{"compound": "CaLa2Zn3", "space_group": "P4/mmm", "system": "neutral zinc vacancy (next to 8 La), 24-atom cell", "method": "r2SCAN+SOC", "electronic density of states near the Fermi level (within about 0.4 eV) [states/eV per atom]": 0.834}
{"compound": "LaScFe2O6", "space_group": "R3", "method": "GGA-PBEsol", "electronic density of states near the Fermi level (within about 0.4 eV) [states/eV per atom]": 0.473, "DOS spin polarization near EF [%]": -87.03, "maximum spin magnetic moment on a single atom [μB]": 3.364}
{"compound": "Sr2FeAlO6", "space_group": "P4/mmm", "system": "germanium incorporated on the aluminum sublattice, 1 in 4", "method": "r2SCAN meta-GGA", "remark": "doubtful", "electronic density of states near the Fermi level (within about 0.4 eV) [states/eV per atom]": 0.236, "DOS spin polarization near EF [%]": -15.33, "total spin moment ms of the cell [μB]": 14.47}
{"compound": "BaMgIn3", "space_group": "I4mm", "system": "neutral indium vacancy (5-fold site), 25-atom cell", "method": "GGA-PBEsol", "electronic density of states near the Fermi level (within about 0.4 eV) [states/eV per atom]": 0.463}
{"compound": "tetragonal GeP", "space_group": "I4mm", "system": "neutral H interstitial, 32-atom cell", "method": "HSE06 hybrid DFT", "electronic density of states near the Fermi level (within about 0.4 eV) [states/eV per atom]": 0.213}
{"compound": "Mg3NbIr4", "space_group": "P4/mmm", "system": "lead incorporated on the magnesium sublattice (site 3 of 3), 1 in 12", "method": "GGA-PBEsol", "electronic density of states near the Fermi level (within about 0.4 eV) [states/eV per atom]": 0.201}
{"compound": "YbBi2O4I", "space_group": "P4/mmm", "system": "S substituting for O, 1 in 16", "method": "GAM", "electronic density of states near the Fermi level (within about 0.4 eV) [states/eV per atom]": 0.615}
{"compound": "VTa3NbC5", "space_group": "R3m", "method": "GGA-PBEsol", "electronic density of states near the Fermi level (within about 0.4 eV) [states/eV per atom]": 0.379, "G_VRH [GPa]": 223.7, "E_Hill [GPa]": 547.9, "elastic tensor component C11 [GPa]": 618.3, "elastic tensor component C12 [GPa]": 167.2, "elastic tensor component C13 [GPa]": 212.4}
{"compound": "Ti3Ni4", "space_group": "R-3", "method": "DFT-LDA", "electronic density of states near the Fermi level (within about 0.4 eV) [states/eV per atom]": 0.913}
{"compound": "HfZrTiNi4As3P", "space_group": "Pm", "method": "BEEF-vdW", "remark": "doubtful: the average over energy may be far from the value at the Fermi level itself, and can even change the other way", "electronic density of states near the Fermi level (within about 0.4 eV) [states/eV per atom]": 0.417}
{"compound": "Pt3Ni5GeSi3", "space_group": "Pm", "system": "neutral Pt vacancy (10-fold site), 24-atom cell", "method": "r2SCAN meta-GGA", "electronic density of states near the Fermi level (within about 0.4 eV) [states/eV per atom]": 0.254}
{"compound": "TiPd2", "space_group": "I4/mmm", "system": "arsenic incorporated on the palladium sublattice, 1 in 18", "method": "r2SCAN+D3(BJ)", "electronic density of states near the Fermi level (within about 0.4 eV) [states/eV per atom]": 0.509}